We ran r²SCAN+rVV10 on a Ti atom (in Cl3Ti; bonded to 3 Cl, and to Si of the surface) of the adsorbed product of the step Si-H* + TiCl4 → Si-TiCl3* + HCl on Si0.5Ge0.5(100)-(2×1), with one H on each dimer atom (coverage 0.82 per nm²) (remark: one random arrangement of the alloy; the product may have lower forms) and found that its length of the shortest titanium–chlorine bond is 2.18 Å, its d_max(Ti–Cl) is 2.19 Å, its interatomic distance of the Ti-Si bond (adsorbate to substrate) is 2.52 Å and its height relative to the topmost heavy atom of the surface before adsorption is 2.4 Å.